Simulation summary

| crystal | symmetry | theory | E$_{form}$ [eV atom⁻¹] |
|---|---|---|---|
| GdMn6Ge6 | P6/mmm | r2SCAN | -0.27 |